Calculated properties

Within HSE06 hybrid DFT, a barium-on-indium substitution (Ba_In) in InAl3As4 (P-43m) (ordered alloy) is found to have a distance from the Ba atom to its nearest neighbour, As (charge +2) of 3.03 Å, a displacement of the Ba atom from the lattice site (charge +2) of 0.88 Å, a distance from the Ba atom to its nearest neighbour, As (charge +1) of 2.92 Å, a displacement of the Ba atom from the lattice site (charge +1) of 0.84 Å, a distance from the Ba atom to its nearest neighbour, As (charge 0) of 2.92 Å and a displacement of the Ba atom from the lattice site (charge 0) of 0.72 Å.